Crystal; Space group; System; Method; Remark; Highest Γ-point phonon frequency [cm^-1]
SrAsH; P21/m; +1.6% biaxial (010) strain at constant perpendicular cell length; r²SCAN; "doubtful: the cell may not be fully relaxed; without LO-TO splitting"; 2003
HfZrZnGa; I-4m2; -; r²SCAN; without LO-TO splitting; 207
SrAgSi3; I4mm; +2.4% isotropic strain within the (110) plane; PET-MAD-S 1.6 (machine-learned potential); without LO-TO splitting; 335
SnSeTe; P63mc; -; rVV10; "doubtful: it relaxed to a cell whose proportions differ from the given one's by over 8%; without LO-TO splitting"; 174
PtCu3; Pm-3m; at 3 GPa; HSE06; without LO-TO splitting; 234
PdTe2; P-3m1; under uniaxial strain of +2% in the [11-20] direction; PBEsol; without LO-TO splitting; 183
ZrSnPtS6; P3m1; [11-20], [1-100] shear strain component = +0.75%; HSE06+D3(BJ); without LO-TO splitting; 384
InAlSb2; P-4m2; -0.8% biaxial strain in the (001) plane; r²SCAN; without LO-TO splitting; 327